compound, space group, theory, longitudinal sound speed of a polycrystal [km/s], shear sound speed of a polycrystal [km/s], Debye temperature from the elastic constants [K]
Mg2Be4CO4, I4/mmm, "r2SCAN, from the elastic constants", 9.88, 6.24, 983